[DFT-r2SCAN] ZrV3Co2 (space group Fmm2) (remark: doubtful: the cell and its end members may not have kept one structure): ΔE_mix vs. I4/mcm V2Co and I4/mcm Zr2Co = 74.47 meV per atom